{"formula": "In5AsSb4", "sg": "#82", "xc": "DFT-HSE06", "remark": "doubtful: the gap is so narrow that the bands may be inverted", "direction-averaged hole mass mh (harmonic mean) [m_0]": 0.043}
{"formula": "In4AlSb3P2", "sg": "#8", "xc": "DFT-r2SCAN", "minimum optical phonon frequency ω_min at the Γ point (imaginary modes negative) [cm-1]": 40.53}
{"formula": "ScAlO3", "sg": "#11", "xc": "DFT (LDA)", "formation energy from the elements [eV atom⁻¹]": -3.62}
{"formula": "RbScO2", "sg": "#129", "xc": "LAK", "formation energy from the elements [eV atom⁻¹]": -2.98}
{"formula": "LaRhP", "sg": "I41md", "case": "-2.4% uniaxial strain along [110], other dimensions held", "xc": "MACE-MPA-0 (machine-learned potential)", "remark": "without LO-TO splitting", "highest-frequency Γ mode without LO–TO splitting [cm-1]": 278}
{"formula": "TiPdTe4", "sg": "#164", "xc": "DFT-HSE06", "calculated E_gap [eV]": 0.00}
{"formula": "CaCrOTe", "sg": "#31", "xc": "DFT-HSE06", "magnetic moment [μ_B/atom]": 0.09}
{"formula": "SrRuFeB2", "sg": "I-4m2", "xc": "DFT-r2SCAN", "minimum optical phonon frequency ω_min at the Γ point (imaginary modes negative) [cm-1]": 94.47}
{"formula": "Fr2PdPtH4", "sg": "#38", "xc": "DFT-PBEsol", "DOS near EF (about ±0.4 eV) [states/eV per atom]": 0.119, "G_Hill [GPa]": 7.03, "polycrystalline Young's modulus (Hill) [GPa]": 18.93, "highest zone-center phonon frequency of the computed cell [cm-1]": 1753, "ΔH_mix relative to FrPdH2 (Cmcm) and FrPtH2 (Cmcm) [meV per atom]": -16.99, "Poisson's ratio (Hill)": 0.347}
{"formula": "VMo7", "sg": "P4/mmm", "xc": "DFT-PBEsol", "remark": "without LO-TO splitting", "highest-frequency Γ mode without LO–TO splitting [cm-1]": 282}
{"formula": "ZrAuCu", "sg": "#187", "xc": "MACE-MPA-0 (machine-learned potential)", "remark": "without LO-TO splitting", "highest-frequency Γ mode without LO–TO splitting [cm-1]": 204}
{"formula": "Ir5Co3", "sg": "#123", "xc": "DFT-HSE06", "calculated E_gap [eV]": 0.00}
{"formula": "VFeO3", "sg": "#161", "xc": "DFT-PBEsol", "remark": "doubtful: the result may have an error that comes from the set-up or the analysis", "highest zone-center phonon frequency of the computed cell [cm-1]": 563.0}
{"formula": "Ge7Sb", "sg": "R3m", "xc": "DFT (LDA)", "remark": "doubtful", "DOS near EF (about ±0.4 eV) [states/eV per atom]": 0.597}
{"formula": "BaAu2Ge2", "sg": "#139", "xc": "PET-OMat-S (machine-learned potential)", "volume [Å³ per atom]": 23.7}
{"formula": "Fe2PtPd", "sg": "#123", "case": "+2.4% biaxial strain parallel to (001)", "xc": "DFT-HSE06", "magnetic moment [μ_B/atom]": 1.88}
{"formula": "AlBN2", "sg": "#160", "xc": "PET-MAD-S 1.6 (machine-learned potential)", "volume [Å³ per atom]": 8.2}
{"formula": "theta-MnN", "sg": "#139", "case": "+3% [110] uniaxial strain, lateral dimensions fixed", "xc": "r2SCAN+rVV10", "magnetic moment [μ_B/atom]": 0.00}
{"formula": "GaN", "sg": "#136", "xc": "DFT-HSE06", "calculated E_gap [eV]": 3.19, "experimental value": "GaN (hexagonal, P63mc): band gap = 3.4 eV"}
{"formula": "Zr2Co2Ag", "sg": "#71", "case": "-0.75% biaxial strain parallel to (001)", "xc": "PET-OMat-S (machine-learned potential)", "remark": "without LO-TO splitting", "highest-frequency Γ mode without LO–TO splitting [cm-1]": 269}
{"formula": "LaCoSi2", "sg": "#63", "xc": "rVV10", "DOS near EF (about ±0.2 eV) [states/eV per atom]": 0.573, "spin polarization around the Fermi energy [%]": 21.52, "maximum site-projected spin moment [μ_B]": 0.517}
{"formula": "Sc2RuPd", "sg": "#123", "xc": "DFT-PBEsol", "average band velocity magnitude at EF [10⁵ m/s]": 4.955, "G_Hill [GPa]": 62.61, "polycrystalline Young's modulus (Hill) [GPa]": 163.7, "C11 [GPa]": 245.5, "C12 [GPa]": 92.45, "C13 [GPa]": 92.44}
{"formula": "Rb2AuI", "sg": "#160", "xc": "DFT-PBEsol", "formation energy from the elements [eV atom⁻¹]": -0.83}
{"formula": "ZnTaVO6", "sg": "#1", "case": "+3% biaxial strain parallel to (001)", "xc": "DFT-PBEsol", "strain energy [meV per atom]": 6.471, "average in-plane stress (tensile positive) [GPa]": 2.316}
{"formula": "S", "sg": "C2221", "xc": "HSE06+D3(BJ)", "calculated E_gap [eV]": 2.70, "experimental value": "S (Fddd): band gap = 2.6 eV (300 K)"}
{"formula": "In4AlN5", "sg": "#160", "case": "-4.5% [1-100] uniaxial strain", "xc": "HISS", "calculated E_gap [eV]": 1.65}
{"formula": "CaInVF6", "sg": "P312", "case": "-2.25% uniaxial strain along [0001], other dimensions held", "xc": "DFT-PBEsol", "magnetic moment [μ_B/atom]": 0.22}
{"formula": "Ta2V2CN3", "sg": "#6", "xc": "DFT-PBEsol", "formation energy from the elements [eV atom⁻¹]": -1.05}
{"formula": "ZnGeSe3", "sg": "R-3", "xc": "DFT (LDA)", "remark": "doubtful: it relaxed to a cell whose proportions differ from the given one's by over 8%", "volume [Å³ per atom]": 21.5}
{"formula": "TaPtSi", "sg": "Pnma", "xc": "MGGAC", "DOS near EF (about ±0.4 eV) [states/eV per atom]": 0.483}
{"formula": "CsRb2Br3", "sg": "P-3m1", "xc": "DFT-r2SCAN", "volume [Å³ per atom]": 43.9}
{"formula": "HfRuI4Br2", "sg": "#12", "xc": "HSE06+D3", "density [g/cc]": 5.546, "average nearest-neighbor distance ⟨dNN⟩ [Å]": 2.633, "unit cell dimension a [Å]": 6.980, "unit-cell edge length b [Å]": 12.92, "c-axis lattice parameter [Å]": 6.304, "angle between the a and c axes of the conventional cell [deg]": 93.69}